formula  case  theory  remark  initial-state O 1s binding energy relative to the average for oxygen in the defect-free film [eV]  O 1s binding energy shift in the initial-state approximation, relative to the same atom without the defect [eV]
amorphous In-Ga-Zn oxide (In:Ga:Zn = 2:3:1)  O atom (bonded to 1 In, 1 Ga and 2 Zn; to 1 Ga and 2 Zn without the defect; 3.22 Å from the defect) at an O vacancy holding two H (charge +2; as one H on metal and a hydroxyl; the missing O was bonded to 2 In and 1 Ga; nearest metals Ga at 1.8 Å, In at 2.1 Å, In at 2.5 Å, Ga at 2.9 Å and Zn at 3.1 Å)  r2SCAN  not checked against measurements; a learned potential made the glass; without the cell's charged background, about 0.2 eV higher per unit of positive charge; with the core hole its sign may differ  0.33  0.97
amorphous phase of In-Ga-Zn-O with 2:1:3 cation stoichiometry  O atom (bonded to 1 Ga and 3 Zn; 2.79 Å from the defect) at interstitial H (charge +1; as a hydroxyl; nearest metals In at 2.4 Å, Zn at 2.4 Å, Zn at 2.5 Å, Zn at 2.6 Å and Zn at 2.7 Å)  r2SCAN  not checked against measurements; a learned potential made the glass; without the cell's charged background, about 0.2 eV higher per unit of positive charge; with the core hole its sign may differ  0.24  -0.04
amorphous phase of In-Ga-Zn-O with 4:1:1 cation stoichiometry  O atom (bonded to 2 In and 1 Ga; 3.18 Å from the defect) at an O vacancy (charge 0; the missing O was bonded to 4 In; nearest metals In at 2.0 Å, In at 2.1 Å, In at 2.5 Å, In at 2.7 Å and Ga at 3.4 Å)  r2SCAN  not checked against measurements; a learned potential made the glass; with the core hole its sign may differ  0.56  0.21
amorphous phase of In-Ga-Zn-O with 1:4:1 cation stoichiometry  O atom (bonded to 1 In and 3 Ga; 3.53 Å from the defect) at an O vacancy (charge +2; the missing O was bonded to 1 In, 1 Ga and 1 Zn; nearest metals Ga at 2.4 Å, Zn at 2.6 Å, In at 2.6 Å, Ga at 2.8 Å and Ga at 2.9 Å)  r2SCAN  not checked against measurements; a learned potential made the glass; without the cell's charged background, about 0.2 eV higher per unit of positive charge; with the core hole its sign may differ  0.02  0.25
amorphous Ga-Zn-O with Ga:Zn = 2:1  O atom (bonded to 2 Ga and 1 Zn; 3.05 Å from the defect) at an O vacancy holding one H (charge +1; as H on metal; the missing O was bonded to 2 Ga and 2 Zn; nearest metals Zn at 1.9 Å, Ga at 1.9 Å, Zn at 2.4 Å, Ga at 2.4 Å and Zn at 3.4 Å)  r2SCAN  not checked against measurements; a learned potential made the glass; without the cell's charged background, about 0.2 eV higher per unit of positive charge; with the core hole its sign may differ  -0.15  0.29
amorphous In-Ga-Zn oxide (In:Ga:Zn = 1:2:1)  O atom (bonded to 1 In and 2 Ga; 2.92 Å from the defect) at an O vacancy with one H 3.5 Å away (charge -1; as H on metal; the missing O was bonded to 1 In and 2 Ga; the metals nearest to the vacant site are In at 1.5 Å, Ga at 1.7 Å, In at 2.6 Å, Ga at 2.9 Å and Ga at 3.2 Å)  r2SCAN  not checked against measurements; a learned potential made the glass; metals trap two of the electrons, and in HSE06 such forms are almost never as stable as charge +1; without the cell's charged background, about 0.2 eV higher per unit of positive charge; with the core hole its sign may differ  -0.29  -0.21
amorphous In-Ga-O with In:Ga = 3:1  O atom (bonded to 2 In and 1 Ga; 3.65 Å from the defect) at an O vacancy (charge 0; the missing O was bonded to 4 In; nearest metals In at 1.7 Å, In at 2.2 Å, In at 2.4 Å, In at 2.8 Å and In at 3.3 Å)  r2SCAN  not checked against measurements; a learned potential made the glass; it may ionize in a larger cell; with the core hole its sign may differ  -0.27  0.04
amorphous Ga-Zn-O with Ga:Zn = 1:2  O atom (bonded to 1 Ga and 3 Zn; 3.16 Å from the defect) at an O vacancy with one H 2.8 Å away (charge -1; as H on metal; the missing O was bonded to 3 Ga; the metals nearest to the vacant site are Ga at 1.5 Å, Ga at 1.6 Å, Ga at 2.5 Å, Zn at 3.3 Å and Zn at 3.7 Å)  r2SCAN  not checked against measurements; a learned potential made the glass; metals trap two of the electrons, and in HSE06 such forms are almost never as stable as charge +1; without the cell's charged background, about 0.2 eV higher per unit of positive charge; with the core hole its sign may differ  0.37  0.37
amorphous Ga-Zn oxide (Ga:Zn = 1:1)  O atom (bonded to 2 Ga and 1 Zn; 3.37 Å from the defect) at an O vacancy holding two H (charge 0; as two H on metals; the missing O was bonded to 2 Ga and 1 Zn; nearest metals Ga at 1.8 Å, Zn at 2.0 Å, Zn at 3.0 Å, Zn at 3.1 Å and Ga at 3.2 Å)  r2SCAN  not checked against measurements; a learned potential made the glass; includes a lasting rearrangement of the glass; with the core hole its sign may differ  -0.09  0.17
amorphous In-Zn oxide (In:Zn = 5:1)  O atom (bonded to 4 In; 2.75 Å from the defect) at interstitial H (charge -1; as a hydroxyl; nearest metals Zn at 2.2 Å, In at 2.3 Å, In at 2.6 Å, In at 2.8 Å and In at 3.4 Å)  r2SCAN  not checked against measurements; a learned potential made the glass; it may ionize in a larger cell; metals trap two of the electrons, and in HSE06 such forms are almost never as stable as charge +1; without the cell's charged background, about 0.2 eV higher per unit of positive charge; with the core hole its sign may differ  0.14  0.08
amorphous phase of In-Ga-Zn-O with 3:1:1 cation stoichiometry  O atom (bonded to 1 In, 1 Ga and 1 Zn; 3.06 Å from the defect) at an O vacancy (charge 0; the missing O was bonded to 2 In and 1 Ga; nearest metals In at 1.6 Å, Ga at 1.7 Å, In at 2.2 Å, In at 3.1 Å and Zn at 3.5 Å)  r2SCAN  not checked against measurements; a learned potential made the glass; with the core hole its sign may differ  -0.27  -0.02
amorphous In-Ga-O with In:Ga = 1:2  O atom (bonded to 2 In and 1 Ga; 3.76 Å from the defect) at interstitial H (charge +1; as a hydroxyl; nearest metals Ga at 2.4 Å, In at 2.6 Å, Ga at 3.1 Å, Ga at 3.2 Å and In at 3.2 Å)  r2SCAN  not checked against measurements; a learned potential made the glass; includes a lasting rearrangement of the glass; without the cell's charged background, about 0.2 eV higher per unit of positive charge; with the core hole its sign may differ  -0.05  0.00
amorphous phase of In-Ga-Zn-O with 5:1:6 cation stoichiometry  O atom (bonded to 3 In; 2.91 Å from the defect) at an O vacancy holding one H (charge -1; as H on metal; the missing O was bonded to 3 In and 1 Ga; nearest metals In at 2.2 Å, In at 2.6 Å, Ga at 2.7 Å, In at 2.8 Å and In at 3.3 Å)  r2SCAN  not checked against measurements; a learned potential made the glass; it may ionize in a larger cell; metals trap two of the electrons, and in HSE06 such forms are almost never as stable as charge +1; without the cell's charged background, about 0.2 eV higher per unit of positive charge; with the core hole its sign may differ  -0.73  -0.12
amorphous In-Zn oxide (In:Zn = 2:1)  O atom (bonded to 2 In and 2 Zn; 3.95 Å from the defect) at an O vacancy (charge 0; the missing O was bonded to 3 In and 1 Zn; nearest metals In at 1.2 Å, In at 2.2 Å, In at 2.4 Å, Zn at 2.6 Å and In at 3.6 Å)  r2SCAN  not checked against measurements; a learned potential made the glass; it may ionize in a larger cell; with the core hole its sign may differ  -0.07  0.02
amorphous In-Ga-O with In:Ga = 1:5  O atom (of a hydroxyl; neighbours Ga at 2.00 Å (which has 5 O), In at 2.17 Å (6 O), In at 2.43 Å (5 O); H at 0.981 Å; 0.98 Å from the defect) at an O vacancy holding two H (charge +2; as one H on metal and a hydroxyl; the missing O was bonded to 3 Ga; nearest metals Ga at 1.9 Å, Ga at 2.2 Å, Ga at 2.3 Å, In at 3.5 Å and Ga at 3.7 Å)  r2SCAN  not checked against measurements; a learned potential made the glass; without the cell's charged background, about 0.2 eV higher per unit of positive charge; with the core hole its sign may differ  0.95  1.87
amorphous phase of In-Ga-Zn-O with 2:1:1 cation stoichiometry  O atom (bonded to 1 Ga and 2 Zn; to 2 Ga and 2 Zn without the defect; 2.74 Å from the defect) at an O vacancy holding one H (charge -1; as H on metal; the missing O was bonded to 1 In, 2 Ga and 1 Zn; nearest metals Ga at 1.6 Å, Ga at 1.6 Å, Zn at 2.1 Å, In at 2.1 Å and In at 3.7 Å)  r2SCAN  not checked against measurements; a learned potential made the glass; it may ionize in a larger cell; metals trap two of the electrons, and in HSE06 such forms are almost never as stable as charge +1; without the cell's charged background, about 0.2 eV higher per unit of positive charge; with the core hole its sign may differ  -0.05  -0.36
amorphous In-Zn oxide (In:Zn = 1:2)  O atom (bonded to 3 In and 1 Zn; 3.99 Å from the defect) at interstitial H (charge -1; as H on metal; nearest metals Zn at 1.8 Å, In at 2.0 Å, In at 2.1 Å, Zn at 2.9 Å and Zn at 2.9 Å)  r2SCAN  not checked against measurements; a learned potential made the glass; usually not the lowest form at this charge; includes a lasting rearrangement of the glass; without the cell's charged background, about 0.2 eV higher per unit of positive charge; with the core hole its sign may differ  -0.05  0.04
non-crystalline InGaZnO₄ formed by cooling at 3 kelvin per picosecond  O atom (bonded to 2 In, 1 Ga and 1 Zn; 3.12 Å from the defect) at an O vacancy (charge +2; the missing O was bonded to 2 Ga and 2 Zn; nearest metals Ga at 2.1 Å, Zn at 2.2 Å, Zn at 2.3 Å, Ga at 2.4 Å and In at 3.4 Å)  r2SCAN  not checked against measurements; a learned potential made the glass; without the cell's charged background, about 0.2 eV higher per unit of positive charge; with the core hole its sign may differ  0.63  0.32
amorphous phase of In-Ga-Zn-O with 3:2:1 cation stoichiometry  O atom (bonded to 3 In and 1 Ga; 3.06 Å from the defect) at an O vacancy (charge 0; the missing O was bonded to 2 In and 1 Ga; nearest metals In at 1.7 Å, In at 1.9 Å, Ga at 2.6 Å, Ga at 3.1 Å and Ga at 3.4 Å)  r2SCAN  not checked against measurements; a learned potential made the glass; with the core hole its sign may differ  -0.05  -0.08
amorphous phase of In-Ga-Zn-O with 1:1:2 cation stoichiometry  O atom (bonded to 1 In and 3 Zn; 2.78 Å from the defect) at an O vacancy holding two H (charge 0; as two H on metals; the missing O was bonded to 2 In and 2 Zn; nearest metals Zn at 1.8 Å, In at 2.2 Å, In at 2.4 Å, Zn at 2.6 Å and Ga at 3.3 Å)  r2SCAN  not checked against measurements; a learned potential made the glass; with the core hole its sign may differ  0.09  -0.08
amorphous Ga2O3  O atom (bonded to 3 Ga; 3.02 Å from the defect) at interstitial H (charge -1; as H on metal; nearest metals Ga at 1.6 Å, Ga at 1.8 Å, Ga at 3.3 Å, Ga at 3.3 Å and Ga at 3.4 Å)  r2SCAN  not checked against measurements; a learned potential made the glass; usually not the lowest form at this charge; without the cell's charged background, about 0.2 eV higher per unit of positive charge; with the core hole its sign may differ  -0.01  0.07
amorphous phase of In-Ga-Zn-O with 1:1:4 cation stoichiometry  O atom (bonded to 1 In, 1 Ga and 2 Zn; 3.22 Å from the defect) at an O vacancy (charge 0; the missing O was bonded to 2 Ga and 2 Zn; nearest metals Ga at 1.5 Å, Ga at 1.6 Å, Zn at 2.5 Å, Zn at 2.8 Å and Zn at 3.3 Å)  r2SCAN  not checked against measurements; a learned potential made the glass; includes a lasting rearrangement of the glass; with the core hole its sign may differ  0.22  -0.27
amorphous In-Ga-Zn oxide (In:Ga:Zn = 2:1:2)  O atom (neighbours Zn at 1.98 Å (which has 4 O), Zn at 2.02 Å (5 O), In at 2.11 Å (6 O), In at 2.22 Å (6 O); 3.86 Å from the defect) at interstitial H (charge -1; as H on metal; nearest metals In at 1.8 Å, Zn at 1.9 Å, Ga at 2.7 Å, Zn at 2.8 Å and In at 3.6 Å)  r2SCAN  not checked against measurements; a learned potential made the glass; usually not the lowest form at this charge; includes a lasting rearrangement of the glass; without the cell's charged background, about 0.2 eV higher per unit of positive charge; with the core hole its sign may differ  -0.53  -0.23
amorphous Ga-Zn-O with Ga:Zn = 5:1  O atom (bonded to 3 Ga; 3.25 Å from the defect) at interstitial H (charge -1; as a hydroxyl; nearest metals Ga at 2.5 Å, Ga at 2.8 Å, Ga at 2.8 Å, Ga at 2.8 Å and Zn at 3.2 Å)  r2SCAN  not checked against measurements; a learned potential made the glass; metals trap two of the electrons; without the cell's charged background, about 0.2 eV higher per unit of positive charge; with the core hole its sign may differ  -0.34  -0.03
amorphous In-Ga oxide (In:Ga = 1:1)  O atom (bonded to 3 In; 2.70 Å from the defect) at an O vacancy with one H 3.7 Å away (charge -1; as H on metal; the missing O was bonded to 1 In and 2 Ga; the metals nearest to the vacant site are In at 1.5 Å, In at 2.0 Å, In at 2.4 Å, In at 3.3 Å and Ga at 3.3 Å)  r2SCAN  not checked against measurements; a learned potential made the glass; it may ionize in a larger cell; metals trap two of the electrons, and in HSE06 such forms are almost never as stable as charge +1; without the cell's charged background, about 0.2 eV higher per unit of positive charge; with the core hole its sign may differ  0.03  0.30
amorphous phase of In-Ga-Zn-O with 1:3:6 cation stoichiometry  O atom (bonded to 1 In, 1 Ga and 1 Zn; to 1 In, 1 Ga and 2 Zn without the defect; 1.75 Å from the defect) at interstitial H (charge -1; as a hydroxyl; nearest metals Zn at 2.6 Å, Zn at 2.6 Å, Zn at 2.6 Å, Ga at 2.6 Å and Zn at 2.8 Å)  r2SCAN  not checked against measurements; a learned potential made the glass; it may ionize in a larger cell; metals trap two of the electrons, and in HSE06 such forms are almost never as stable as charge +1; includes a lasting rearrangement of the glass; without the cell's charged background, about 0.2 eV higher per unit of positive charge; with the core hole its sign may differ  -0.03  -0.18
amorphous In-Zn oxide (In:Zn = 1:1)  O atom (bonded to 3 In and 1 Zn; 2.71 Å from the defect) at an O vacancy holding two H (charge +2; as one H on metal and a hydroxyl; the missing O was bonded to 3 In; nearest metals In at 1.9 Å, In at 2.3 Å, In at 2.7 Å, Zn at 3.3 Å and Zn at 3.4 Å)  r2SCAN  not checked against measurements; a learned potential made the glass; includes a lasting rearrangement of the glass; without the cell's charged background, about 0.2 eV higher per unit of positive charge; with the core hole its sign may differ  0.43  0.29
amorphous phase of In-Ga-Zn-O with 4:2:3 cation stoichiometry  O atom (bonded to 3 In and 1 Zn; 3.03 Å from the defect) at an O vacancy with one H 2.2 Å away (charge -1; as H on metal; the missing O was bonded to 2 In and 2 Ga; the metals nearest to the vacant site are In at 1.5 Å, Zn at 1.7 Å, In at 2.3 Å, Ga at 2.8 Å and Ga at 3.7 Å)  r2SCAN  not checked against measurements; a learned potential made the glass; metals trap two of the electrons, and in HSE06 such forms are almost never as stable as charge +1; without the cell's charged background, about 0.2 eV higher per unit of positive charge; with the core hole its sign may differ  -0.20  0.14
amorphous In-Zn oxide (In:Zn = 1:3)  O atom (bonded to 1 In and 3 Zn; 3.69 Å from the defect) at an O vacancy (charge 0; the missing O was bonded to 2 In and 2 Zn; nearest metals Zn at 1.8 Å, In at 2.2 Å, In at 2.2 Å, Zn at 2.4 Å and Zn at 3.1 Å)  r2SCAN  not checked against measurements; a learned potential made the glass; it may ionize in a larger cell; with the core hole its sign may differ  0.07  0.06
In₂O₃ with an amorphous structure  O atom (bonded to 4 In; 3.61 Å from the defect) at interstitial H (charge -1; as a hydroxyl; nearest metals In at 2.6 Å, In at 2.7 Å, In at 2.8 Å, In at 3.5 Å and In at 3.6 Å)  r2SCAN  not checked against measurements; a learned potential made the glass; the structure isn't a minimum in HSE06; it may ionize in a larger cell; metals trap two of the electrons, and in HSE06 such forms are almost never as stable as charge +1; includes a lasting rearrangement of the glass; without the cell's charged background, about 0.2 eV higher per unit of positive charge; with the core hole its sign may differ  0.14  -0.07